Calculated properties

Crystal & Symmetry & Functional & N(E) within ~0.2 eV of E$_F$ [states/eV per atom] \\
\hline
Ti$_6$ZnTe$_2$ & No. 189 & DFT-HSE06 & 0.409 \\